DFT results

PBEsol predicts that CaCu2GaSi (I4mm, No. 107) has a formation energy of -0.4 eV per atom.
PBEsol gives LiSnAs (P63mc) a formation energy of -0.2 eV per atom.